CdZnSbAs [P2_12_12_1, #19] (start: r²SCAN, carriers: holes) was studied in G0W0 from r2SCAN, where its minimum directional hole effective mass (G₀W₀) equals 0.16 mₑ, its G0W0 hole effective mass along the heaviest direction equals 0.45 mₑ, its assured hole density-of-states effective mass (G0W0) equals 0.25 mₑ, its G0W0 Fermi surface complexity factor for holes equals 1.0 and its assured p-type complexity factor calculated with G0W0 equals 1.0.
TiSi39C40 [Pm, #6] (start: r²SCAN, carriers: holes) was studied in G0W0 from r2SCAN, where its minimum directional hole effective mass (G₀W₀) equals 0.93 mₑ, its G0W0 hole effective mass along the heaviest direction equals 16.65 mₑ, its assured hole density-of-states effective mass (G0W0) equals 1.82 mₑ, its G0W0 Fermi surface complexity factor for holes equals 1.1 and its assured p-type complexity factor calculated with G0W0 equals 1.1.
Within G0W0 from r2SCAN, Ca3LaHfTa3O14 [R-3m, #166] (start: r²SCAN, carriers: holes) is found to have a minimum directional hole effective mass (G₀W₀) of 1.23 mₑ, a G0W0 hole effective mass along the heaviest direction of 5.24 mₑ, an assured hole density-of-states effective mass (G0W0) of 2.74 mₑ, a G0W0 Fermi surface complexity factor for holes of 1.1 and an assured p-type complexity factor calculated with G0W0 of 1.1.
Within G0W0 from r2SCAN, Ga2SnTe [I-42d, #122] (start: r²SCAN, carriers: holes) is found to have a minimum directional hole effective mass (G₀W₀) of 0.37 mₑ, a G0W0 hole effective mass along the heaviest direction of 0.38 mₑ, an assured hole density-of-states effective mass (G0W0) of 0.50 mₑ, a G0W0 Fermi surface complexity factor for holes of 1.6 and an assured p-type complexity factor calculated with G0W0 of 1.6.
Within G0W0 from r2SCAN, Mg2GaSbTe2 [P3m1, #156] (start: r²SCAN, carriers: holes) is found to have a minimum directional hole effective mass (G₀W₀) of 0.15 mₑ, a G0W0 hole effective mass along the heaviest direction of 15.22 mₑ, an assured hole density-of-states effective mass (G0W0) of 0.43 mₑ, a G0W0 Fermi surface complexity factor for holes of 2.7 and an assured p-type complexity factor calculated with G0W0 of 2.7.
Within G0W0 from r2SCAN, MgZnSc3SbS8 [R3m] (start: r²SCAN, carriers: holes) is found to have a minimum directional hole effective mass (G₀W₀) of 0.35 mₑ, a G0W0 hole effective mass along the heaviest direction of 1.56 mₑ, an assured hole density-of-states effective mass (G0W0) of 3.78 mₑ, a G0W0 Fermi surface complexity factor for holes of 11.9 and an assured p-type complexity factor calculated with G0W0 of 11.9.
Within G0W0 from r2SCAN, HfO2 [Pbcn, #60] (start: r²SCAN, carriers: holes) is found to have a minimum directional hole effective mass (G₀W₀) of 2.34 mₑ, a G0W0 hole effective mass along the heaviest direction of 3.96 mₑ, an assured hole density-of-states effective mass (G0W0) of 5.95 mₑ, a G0W0 Fermi surface complexity factor for holes of 4.3 and an assured p-type complexity factor calculated with G0W0 of 3.6.
Within G0W0 from r2SCAN, BeGa2O4 [Pnma] (start: r²SCAN, carriers: holes) is found to have a minimum directional hole effective mass (G₀W₀) of 1.49 mₑ, a G0W0 hole effective mass along the heaviest direction of 1.90 mₑ, an assured hole density-of-states effective mass (G0W0) of 1.52 mₑ, a G0W0 Fermi surface complexity factor for holes of 0.9 and an assured p-type complexity factor calculated with G0W0 of 0.9.
Within G0W0 from r2SCAN, ScSiSe3 [P-31m, #162] (start: r²SCAN, carriers: holes) is found to have a minimum directional hole effective mass (G₀W₀) of 0.90 mₑ, a G0W0 hole effective mass along the heaviest direction of 2.42 mₑ, an assured hole density-of-states effective mass (G0W0) of 2.49 mₑ, a G0W0 Fermi surface complexity factor for holes of 4.6 and an assured p-type complexity factor calculated with G0W0 of 3.2.
Y2Zr2O7 [Fd-3m, #227] (start: r²SCAN, carriers: holes) was studied in G0W0 from r2SCAN, where its minimum directional hole effective mass (G₀W₀) equals 1.77 mₑ, its G0W0 hole effective mass along the heaviest direction equals 1.77 mₑ, its assured hole density-of-states effective mass (G0W0) equals 3.68 mₑ, its G0W0 Fermi surface complexity factor for holes equals 7.6 and its assured p-type complexity factor calculated with G0W0 equals 2.4.
GeB4O7 [Pmn21] (start: r²SCAN, carriers: holes) was studied in G0W0 from r2SCAN, where its minimum directional hole effective mass (G₀W₀) equals 1.90 mₑ, its G0W0 hole effective mass along the heaviest direction equals 2.64 mₑ, its assured hole density-of-states effective mass (G0W0) equals 2.31 mₑ, its G0W0 Fermi surface complexity factor for holes equals 1.1 and its assured p-type complexity factor calculated with G0W0 equals 1.1.
ThRuP8 [P-31c, #163] (start: r²SCAN, carriers: holes) was studied in G0W0 from r2SCAN, where its minimum directional hole effective mass (G₀W₀) equals 0.88 mₑ, its G0W0 hole effective mass along the heaviest direction equals 1.25 mₑ, its assured hole density-of-states effective mass (G0W0) equals 3.12 mₑ, its G0W0 Fermi surface complexity factor for holes equals 5.8 and its assured p-type complexity factor calculated with G0W0 equals 5.8.
Within G0W0 from r2SCAN, Ga7AlSb4As4 [P-42m, #111] (start: r²SCAN, carriers: holes) is found to have a minimum directional hole effective mass (G₀W₀) of 0.20 mₑ, a G0W0 hole effective mass along the heaviest direction of 0.43 mₑ, an assured hole density-of-states effective mass (G0W0) of 0.22 mₑ, a G0W0 Fermi surface complexity factor for holes of 0.9 and an assured p-type complexity factor calculated with G0W0 of 0.9.
Within G0W0 from r2SCAN, ZrSnSi2Se6 [P-31c, #163] (start: r²SCAN, carriers: holes) is found to have a minimum directional hole effective mass (G₀W₀) of 0.78 mₑ, a G0W0 hole effective mass along the heaviest direction of 2.06 mₑ, an assured hole density-of-states effective mass (G0W0) of 4.61 mₑ, a G0W0 Fermi surface complexity factor for holes of 12.3 and an assured p-type complexity factor calculated with G0W0 of 11.8.